Computed values

BiSn2Mg2 (P21/m) by r2SCAN+rVV10 => N_5s(EF) of Sn in states/(eV·Sn atom) 0.076, N_5p(EF) of Sn in states/(eV·Sn atom) 0.44, N_6s(EF) of Bi in states/(eV·Bi atom) 0.032, N_6p(EF) of Bi in states/(eV·Bi atom) 0.51
CuY4Se2S (P2/m) by r²SCAN => mean Y Bader volume 16.1 Å3, mean Cu Bader volume 29.9 Å3, mean Se Bader volume 31.6 Å3, mean S Bader volume 27.9 Å3
SnZnEu (Pnma) by r²SCAN => total magnetic moment per atom 2.35 μB per atom
U3CaNa4N8 (R-3m) by r2SCAN shifted to the HSE06 gap+SOC => refractive index at 589 nm (E ⊥ c) 3.00, refractive index n in the crystallographic c direction at λ = 589 nm 2.31